First-principles data

[r²SCAN+rVV10] clean Si(001)-2×1, reaction Te (adatom) + Si (top layer) → Te (top layer) + Si (adatom) (incorporation of an adatom), 2.36 nm² cell: average Te adatom–substrate bond length = 2.52 angstrom, average Te–host bond length for Te in the top layer = 2.64 angstrom
[r²SCAN+rVV10] clean Si(001)-2×1, with its top layer of Ge, reaction Te (adatom) + Ge (top layer) → Te (top layer) + Ge (adatom) (incorporation of an adatom), cell area 2.36 nm² (remark: includes a rearrangement of the surface): mean length of the Te atom's bonds to the host (in the top layer) = 2.68 Å